Within r²SCAN, Bi1 Hg1 O2 [P63/mmc] is found to have a mean density of states in a window of roughly ±0.2 eV centred on EF of 0.541 states/eV per atom.
Within LDA, In1 Pd2 Sr2 [C2/c] (+3% isotropic strain within the (100) plane) is found to have a mean density of states in a window of roughly ±0.2 eV centred on EF of 0.465 states/eV per atom.
Within GGA-PBE, MnP-type MoAs is found to have a mean density of states in a window of roughly ±0.2 eV centred on EF of 0.622 states/eV per atom.
Within GGA-PBEsol, Na1 Sb1 [P4/mmm] (in the NaBi lattice) is found to have a mean density of states in a window of roughly ±0.2 eV centred on EF of 0.372 states/eV per atom and an avg. Fermi velocity vF of 10.75 10⁵ m/s.
C1 Hf2 N2 V1 [Imm2] (-4.5% isotropic strain within the (010) plane) was studied in r²SCAN (remark: not the ground state; doubtful), where its mean density of states in a window of roughly ±0.2 eV centred on EF equals 0.454 states/eV per atom, its ΔE vs. the undeformed cell equals 99.46 meV per atom and its average in-plane normal stress (+ tensile, − compressive) equals -36.62 GPa.
Fe1 Pt2 [I4/mmm] (in the FeNi2 lattice) was studied in GGA-PBEsol, where its mean density of states in a window of roughly ±0.2 eV centred on EF equals 1.141 states/eV per atom, its avg. Fermi velocity vF equals 4.388 10⁵ m/s, its degree of spin polarisation around EF equals 29.43 % and its largest atomic spin magnetic moment equals 1.590 μB.
CuPdNiGa [F-43m] (at 5 GPa) was studied in LDA, where its mean density of states in a window of roughly ±0.2 eV centred on EF equals 0.494 states/eV per atom and its avg. Fermi velocity vF equals 5.881 10⁵ m/s.
Within LAK, Hf1 N5 Ti2 Zr2 [R3m] (-1.5% isotropic strain within the (0001) plane) is found to have a mean density of states in a window of roughly ±0.2 eV centred on EF of 0.342 states/eV per atom.
Co1 Fe7 [Cmmm] (shear strain of +1.2% between the [010] and [001] directions) was studied in GGA-PBE, where its mean density of states in a window of roughly ±0.2 eV centred on EF equals 0.853 states/eV per atom, its degree of spin polarisation around EF equals 17.73 %, its largest atomic spin magnetic moment equals 2.563 μB, its ΔE vs. the undeformed cell equals 0.254 meV per atom and its stress in shear equals 0.649 GPa.
Au1 Ir1 Li1 [Imma] was studied in BLYP, where its mean density of states in a window of roughly ±0.2 eV centred on EF equals 0.398 states/eV per atom.
Within GGA-PBE, Au1 Ba2 S4 Sb1 [Pmmm] (remark: doubtful: it relaxed to a cell whose proportions differ from the given one's by over 8%) is found to have a mean density of states in a window of roughly ±0.2 eV centred on EF of 0.139 states/eV per atom.
MoP [P-6m2] (+3.38% shear strain between [1-100] and [11-20]) was studied in LAK, where its mean density of states in a window of roughly ±0.2 eV centred on EF equals 0.376 states/eV per atom, its avg. Fermi velocity vF equals 6.243 10⁵ m/s, its ΔE vs. the undeformed cell equals 6.237 meV per atom and its stress in shear equals 3.990 GPa.
C1 N4 Ti4 W1 [P3m1] was studied in GGA-PBEsol, where its mean density of states in a window of roughly ±0.2 eV centred on EF equals 0.622 states/eV per atom, its degree of spin polarisation around EF equals 20.01 % and its largest atomic spin magnetic moment equals 0.259 μB.
Co1 Mn1 Ni1 Pd1 [Pmm2] ((001)-plane biaxial strain: -3%, cell clamped out of plane) was studied in WC, where its mean density of states in a window of roughly ±0.2 eV centred on EF equals 0.899 states/eV per atom, its avg. Fermi velocity vF equals 2.496 10⁵ m/s, its degree of spin polarisation around EF equals -32.60 % and its largest atomic spin magnetic moment equals 3.215 μB.
Nb1 O6 Pb2 Sn1 [P4/mmm] was studied in GGA-PBE, where its mean density of states in a window of roughly ±0.2 eV centred on EF equals 0.299 states/eV per atom.
Within TPSS, ordered Zr0.5Ti0.5Si [Pmn21] (remark: doubtful: the average over energy may be far from the value at the Fermi level itself, and can even change the other way) is found to have a mean density of states in a window of roughly ±0.2 eV centred on EF of 0.294 states/eV per atom.
Within GGA-PBEsol, C1 Sn1 Ti1 V1 [P3m1] is found to have a mean density of states in a window of roughly ±0.2 eV centred on EF of 0.888 states/eV per atom and an avg. Fermi velocity vF of 1.844 10⁵ m/s.
hcp La (uniaxially strained by -2.4% along [11-20]) was studied in GGA-PBEsol, where its mean density of states in a window of roughly ±0.2 eV centred on EF equals 1.796 states/eV per atom, its avg. Fermi velocity vF equals 3.693 10⁵ m/s, its ΔE vs. the undeformed cell equals 1.624 meV per atom and its uniaxial stress σ (positive in tension) equals -0.854 GPa.
Ta1 W6 [C2/m] (-2.4% isotropic strain within the (001) plane) was studied in AM05 (remark: doubtful: the k-mesh, or the interpolation on it, may be too coarse), where its mean density of states in a window of roughly ±0.2 eV centred on EF equals 0.400 states/eV per atom.
α-Zr (-3.6% isotropic strain within the (0001) plane) was studied in LDA, where its mean density of states in a window of roughly ±0.2 eV centred on EF equals 1.069 states/eV per atom, its avg. Fermi velocity vF equals 3.690 10⁵ m/s, its ΔE vs. the undeformed cell equals 23.46 meV per atom and its average in-plane normal stress (+ tensile, − compressive) equals -4.305 GPa.
Ag1 Au1 Bi2 [Immm] was studied in SCAN, where its mean density of states in a window of roughly ±0.2 eV centred on EF equals 0.435 states/eV per atom and its avg. Fermi velocity vF equals 7.848 10⁵ m/s.
Within LDA, HfPtSiP [P4/nmm] is found to have a mean density of states in a window of roughly ±0.2 eV centred on EF of 0.423 states/eV per atom.
ordered NbW0.75Mo0.25 [Pm] (-3% isotropic strain within the (001) plane) was studied in GGA-PBEsol, where its mean density of states in a window of roughly ±0.2 eV centred on EF equals 0.573 states/eV per atom.
Within LDA, ordered InP0.25As0.75 [Cmmm] is found to have a mean density of states in a window of roughly ±0.2 eV centred on EF of 0.583 states/eV per atom.
A15 Zr3Au (-1% isotropic strain within the (110) plane) was studied in optB88-vdW, where its mean density of states in a window of roughly ±0.2 eV centred on EF equals 1.116 states/eV per atom.
Within PBE+D3(BJ), AgSb2GaSe5 [P3m1] is found to have a mean density of states in a window of roughly ±0.2 eV centred on EF of 0.223 states/eV per atom.
MnFePt2 [I-4m2] was studied in WC, where its mean density of states in a window of roughly ±0.2 eV centred on EF equals 0.669 states/eV per atom, its avg. Fermi velocity vF equals 3.313 10⁵ m/s, its degree of spin polarisation around EF equals 54.13 % and its largest atomic spin magnetic moment equals 3.413 μB.
Within LDA, Mn1 O6 Pb2 Ti1 [P4/mmm] is found to have a mean density of states in a window of roughly ±0.2 eV centred on EF of 0.145 states/eV per atom, a degree of spin polarisation around EF of 86.64 % and a largest atomic spin magnetic moment of 2.543 μB.
Al1 B3 Sb4 [P-6m2] was studied in r2SCAN+rVV10, where its mean density of states in a window of roughly ±0.2 eV centred on EF equals 0.285 states/eV per atom.
Au5 Na1 [P6/mmm] was studied in GGA-PBEsol, where its mean density of states in a window of roughly ±0.2 eV centred on EF equals 0.202 states/eV per atom.
Within LAK, Mo1 N4 Ta1 W2 [P2/m] (under 2.5 GPa) is found to have a mean density of states in a window of roughly ±0.2 eV centred on EF of 0.443 states/eV per atom.
CsCl-type ZrRh was studied in LDA (remark: doubtful), where its mean density of states in a window of roughly ±0.2 eV centred on EF equals 1.058 states/eV per atom and its avg. Fermi velocity vF equals 4.761 10⁵ m/s.